Calculated properties

r2SCAN+rVV10 gives the (103) surface of ScAsS3 in Pnma (ending in S over As, S, 2 S, S, ScS and ScAs) a depth of empty surface states below the conduction band minimum of 0.27 eV and a direction-averaged surface stress (tensile positive) of 0.1 N/m.